Computed values

Pb6SiO8 (P63mc), neutral Si interstitial, 30-atom cell by HSE06@PBE -> calculated gap between the highest occupied and lowest unoccupied levels 0.984 eV
ordered CoGe₀.₂₅Si₀.₇₅ (#146), neutral Si vacancy defect (Vac_Si), 32-site supercell by DFT-r2SCAN (remark: doubtful: the moment doesn't fit the electron count, so bands are partly filled on this k-mesh) -> calculated gap between the highest occupied and lowest unoccupied levels 0.000 eV
NiAs-type MnSe, Au on the Mn site (Au_Mn), site fraction 1/18 by DFT (LDA) (remark: doubtful: the moment doesn't fit the electron count, so bands are partly filled on this k-mesh) -> calculated gap between the highest occupied and lowest unoccupied levels 0.000 eV
GaAlSb2 (P3m1), Si substituting for Ga (site 1 of 3), 16.7% Si by PBE+D4 -> calculated gap between the highest occupied and lowest unoccupied levels 0.000 eV
In₈TeSSe₆ (#156), neutral antisite S on the Se sublattice (S_Se) (site 4 of 6), 48-site supercell by rVV10 -> calculated gap between the highest occupied and lowest unoccupied levels 0.018 eV
CdO (#136), neutral O interstitial (Oᵢ), 32-site supercell by DFT-PBEsol -> calculated gap between the highest occupied and lowest unoccupied levels 0.000 eV
Li₂CuMoWO₈ (#1) by HSE03 -> calculated gap between the highest occupied and lowest unoccupied levels 3.012 eV, maximum local spin moment 0.760 μB
β-Si3N4 (P63/m), neutral N interstitial, 28-atom cell by HSE06@PBE -> calculated gap between the highest occupied and lowest unoccupied levels 2.211 eV, total spin moment per cell 1 μB, maximum local spin moment 0.162 μB
In₃PAs₂ (#44) by DFT (LDA) -> calculated gap between the highest occupied and lowest unoccupied levels 0.026 eV
Sn₂GeSeTe₂ (#156), neutral antisite Sn on the Se sublattice (Sn_Se), 24-site supercell by DFT (LDA) -> calculated gap between the highest occupied and lowest unoccupied levels 0.000 eV
In₂GaSb₂As (#8) by DFT (LDA) -> calculated gap between the highest occupied and lowest unoccupied levels 0.000 eV
B₂NP (#156), neutral antisite P on the B sublattice (P_B) (3-fold site), 36-site supercell by DFT-PBE -> calculated gap between the highest occupied and lowest unoccupied levels 0.088 eV
SnGe₁₁ (#156), P on the Ge site (P_Ge) (site 10 of 11), site fraction 1/44 by GFN1-xTB (tight binding) -> calculated gap between the highest occupied and lowest unoccupied levels 0.000 eV
InGa2P2As (P3m1), Si substituting for P (next to 3 Ga and 1 In), 25% Si by revPBE -> calculated gap between the highest occupied and lowest unoccupied levels 0.000 eV
WCrSe₄ (#187), neutral Cr vacancy defect (Vac_Cr), 24-site supercell by DFT-HSE06 (remark: doubtful: the moment doesn't fit the electron count, so bands are partly filled on this k-mesh) -> calculated gap between the highest occupied and lowest unoccupied levels 0.000 eV, total spin moment per cell 4.5 μB, maximum local spin moment 2.575 μB
SiGe3 (P3m1), under -0.75% of biaxial strain in the (0001) plane by GFN1-xTB (tight binding) -> calculated gap between the highest occupied and lowest unoccupied levels 0.000 eV
BaSrTi2O6 (Amm2), N substituting for O (site 3 of 3), 16.7% N by PBE0 (remark: doubtful: the step to a band edge, which was taken from another method's bands, may not hold here) -> calculated gap between the highest occupied and lowest unoccupied levels 0.000 eV
W2MoSi6 (C222), Nb substituting for W, 25% Nb by DFT (LDA) -> calculated gap between the highest occupied and lowest unoccupied levels 0.000 eV
C, sheet, under +3.2% of biaxial strain in its plane by HSE03 -> calculated gap between the highest occupied and lowest unoccupied levels 0.000 eV
ordered Sn₀.₂₅Si₀.₇₅ (#156), Bi on the Sn site (Bi_Sn), site fraction 1/9 by DFT-PBE -> calculated gap between the highest occupied and lowest unoccupied levels 0.000 eV
vacancy-ordered double perovskite Cs₂SnCl₆, neutral Sn vacancy defect (Vac_Sn), 36-site supercell by HSE06@PBE -> calculated gap between the highest occupied and lowest unoccupied levels 2.073 eV
WMo₃Se₆Te₂ (#156), neutral Te vacancy defect (Vac_Te) (site 2 of 2), 36-site supercell by HSE06@PBE -> calculated gap between the highest occupied and lowest unoccupied levels 0.643 eV
ZnPtF6 (R-3), Sb substituting for Zn, 1 in 4 by rVV10 -> calculated gap between the highest occupied and lowest unoccupied levels 0.000 eV
SiC (#44), neutral C vacancy defect (Vac_C) (site 2 of 3), 30-site supercell by PBE+D3(BJ) -> calculated gap between the highest occupied and lowest unoccupied levels 0.000 eV